DFT results

Compound, Symmetry, Case, Functional, Remark, Substitutional energy [eV]
ReWNb2Se8, Pmm2, "In_Re center, 1 in every 4 substituted", MACE-MPA-0 (machine-learned potential), doubtful: it includes the strain energy of another functional's geometry, 0.26
Mo3B2, P4/mbm, "Ga substituting for Mo (6-fold site), 1 in 18", r2SCAN+SOC, -, 2.26
wolframite-type magnesium molybdate, -, "Bi_Mo center, 1 in every 4 substituted", r²SCAN, -, 7.39
BiCuBaSe3, P-1, "Cd_Cu center, 1 in every 6 substituted", r²SCAN, -, 0.36
ZnGa2SiAs4, I-42m, "Ge substituting for Ga, 1 in 10", HSE06, doubtful: it includes the strain energy of another functional's geometry, 1.92
rock-salt scandium monosulfide, -, "Re_Sc center, 1 in every 16 substituted", PET-OMat-S (machine-learned potential), doubtful, 4.78
MnPt8, I4/mmm, "Ni substituting for Pt (next to 1 Mn and 11 Pt), 1 in 24", GGA-PBEsol, -, 0.07
NbSc2Si2, P4/mbm, "Hf_Nb center, 1 in every 6 substituted", r2SCAN+SOC, -, -0.12
stannite copper zinc germanium sulfide, I-42m, "Pb_Zn center, 1 in every 4 substituted", PET-OMAD-S+D3(BJ) (machine-learned potential), -, 1.83
In2Pd4LaMg, R-3m, "Pb_Mg center, 1 in every 4 substituted", SCAN+rVV10, doubtful: it includes the strain energy of another functional's geometry, 1.76
Zn2Ag2Sr3P4, P-3m1, "Sb_P center (3-fold site), 1 in every 12 substituted", HSE06, -, 0.55
SnHf2S3Se3, P3m1, "Al_Sn center, 1 in every 4 substituted", GGA-PBEsol, doubtful: it includes the strain energy of another functional's geometry, -0.99